First-principles data

amorphous Ga-Zn-O with Ga:Zn = 1:1, O atom (bonded to 2 Ga and 2 Zn; 2.63 Å from the defect) at an O vacancy holding one H (charge -1; as H on metal; the missing O was bonded to 2 Ga and 2 Zn; nearest metals Ga at 1.7 Å, Zn at 2.1 Å, Ga at 2.3 Å, Zn at 2.4 Å and Zn at 2.8 Å) / r2SCAN (remark: such values missed their lab check; a learned potential made the glass; it may ionize in a larger cell; metals trap two of the electrons) / ¹⁷O C_Q 2.24 MHz / EFG asymmetry parameter η 0.20
single Au adatom at a triangular-microfacet step edge (B step) on the (111) face of Rh / transition-state theory on PBEsol (remark: the same calculation in r2SCAN+rVV10 missed its lab check on barriers) / rate constant k(25 °C) per path for terrace hops 4.2e+09 s⁻¹ / rate constant k(100 °C) per path for terrace hops 1.3e+10 s⁻¹ / rate constant k(250 °C) per path for terrace hops 4.7e+10 s⁻¹
CH3CH(CH3)OH* → CH3CH(CH3)O* + H* step on Mo(110) with a PhCH3 precoverage of 1.1 nm⁻², in-plane cell area 1.75 nm² / rev-vdW-DF2 (remark: this method missed its lab check on clean surfaces' barriers; any barrier to entering the layer is left out) / E_a,app (from the gas-phase reactant) -0.67 eV
adsorbate-free Ir(111), band of the symmetric C-H stretch of CH2 bonded to two C (2 modes per cell) at the reacting site after the step Ru(EtCp)2 → C14H17Ru* + H* (Ru(EtCp)2 dissociates at a C-H bond of an ethyl's CH3), in-plane cell area of 1.0 nm² / r²SCAN+rVV10 (remark: the product may have lower forms) / mean length of the bonds involved in the stretch 1.099 Å / longitudinal Cartesian force constant between the bonded atoms 28.0 eV/Å²
amorphous phase of In-Ga-Zn-O with 2:1:3 cation stoichiometry, In atom (bonded to 6 O at 2.05 to 2.37 Å), defect-free quenched configuration #6 / r²SCAN with semicore states (remark: such values missed their lab check, which had only other elements; a learned potential made the glass) / C_Q(¹¹⁵In) 286 MHz
(Sr, W)-codoped t-HfO2 (P42/nmc) with dopants on 6.25% and 6.25% of cation sites, respectively, fully relaxed, single Hf28Sr2W2O64 SQS / LDA (remark: not checked against measurements; the tetragonal cell is distorted, and is tetragonal only on average) / pseudocubic short-axis length 5.069 Å / intermediate pseudocubic lattice parameter 5.078 Å / pseudocubic long-axis length 5.095 Å
ZrN/Ga0.67Sc0.33N/ZrN stack in short circuit ((0001)-oriented wurtzite film, N-terminated (111) electrodes), film thickness 8 cation planes, less abundant cation ordered in zigzag chains, rock-salt-structured ZrN strained in-plane to match the film, atomically sharp interfaces, single-domain state / r²SCAN+rVV10 (remark: not checked against measurements; an electrode reconstructed) / P_⊥(mid-film)/P_⊥(bulk) 95 %
gold, gallium–vacancy pair, minimum-energy geometry along the jump path / RPBE (remark: a rival form or path lies close; the same calculation in PBEsol missed its lab check) / P_min, lowest principal value of the elastic dipole tensor P_ij (P > 0 for expansion) -6.6 eV / intermediate principal elastic dipole component (sign convention: positive = expansive) -6.3 eV / P_1 (elastic dipole principal values ordered P_1 ≥ P_2 ≥ P_3, positive for dilatation of the crystal) -6.3 eV